Computed values

Co3TeO6 (space group R3, no. 146) by r2SCAN+U => E_f -1.29 eV atom⁻¹
SnSe doped to 10^19.9 cm⁻³ with sodium and grown at 295 °C with the anion chemical potential a fraction 1 of the way from the anion-poor to the anion-rich limit by our DFT code (r2SCAN) => base-10 logarithm of the hole concentration per cm³ 19.90, acceptor depth 0.00104 eV, log10 of the number of compensating elementary charges per cm³ 13.2, log10 dopant solubility [cm^-3] 19.91, thermodynamic supersaturation -0.00419 eV
LiNbO3-type PbZnO3 by r2SCAN+rVV10 => mass per unit volume 8.81 g/cm³, energy relative to the most stable decomposition products 1 meV/atom, crystal binding energy relative to isolated atoms 3.95 eV atom⁻¹
orthorhombic BaF2 by r2SCAN, with faces that a learned potential relaxed and DFT didn't => nanoparticle formation energy ΔEf at a size of 5 nm, using slab models relaxed only with a machine-learned interatomic potential -4.081 eV atom⁻¹
PbHfO3 (space group R3c, no. 161) by DD-r2SCANH with spin-orbit coupling => DD-r²SCANH direct–fundamental gap difference Eg,dir − Eg 0.00 eV
Hf2Bi (space group I4/mmm) by r2SCAN+rVV10 => mass per unit volume 13.67 g/cm³, energy relative to the most stable decomposition products 77 meV/atom, crystal binding energy relative to isolated atoms 5.47 eV atom⁻¹, total DOS at the Fermi energy 0.74 per eV per atom
Si: silicon with 1 B and 2 P added, and 2 Si removed, in charge state +1, structure 800f0b by our DFT code (PBEsol) => energy difference ΔE with respect to the starting configuration -0.40 eV
Ag9Au2Sb (space group C2/m) by PBEsol => mass per unit volume 11.83 g/cm³, total DOS at the Fermi energy 0.29 per eV per atom
AlAs doped to 10^19.5 cm⁻³ with beryllium and grown at 900 °C with the anion chemical potential a fraction 0.65 of the way from the anion-poor to the anion-rich limit by our DFT code (r2SCAN) (remark: in holes, at the solubility limit) => log10 of the doping limit per cubic centimeter 20.00
RbNaMg2H6 (space group P4/mmm) by r2SCAN => energy relative to the most stable decomposition products 21 meV/atom
PbLaOSe2 (space group P4/nmm, no. 129) by r2SCAN+rVV10 => total magnetic moment per atom 0.00 μB/atom
La3In (space group Fm-3m), (111) surface by PBE (remark: perhaps lowered by a distortion) => surface energy γ 0.76 J/m²
SnO2 doped to 10^17 cm⁻³ with aluminum and grown at 1100 °C with the anion chemical potential a fraction 1 of the way from the anion-poor to the anion-rich limit by VASP (PBEsol with hybrid band edges) => acceptor depth 1.02 eV
Pb2GaF7 (space group P-1) by r2SCAN => calculated smallest direct gap 5.43 eV
CaCdN (space group P4/nmm, no. 129), nonmagnetic calculation by r2SCAN+rVV10 => average volume per atom 17.3 A^3/atom
LaMgGeSb (space group P4/nmm, no. 129) by r2SCAN+rVV10 => mass per unit volume 5.81 g/cm³, crystal binding energy relative to isolated atoms 4.01 eV atom⁻¹, total DOS at the Fermi energy 0.292 per eV per atom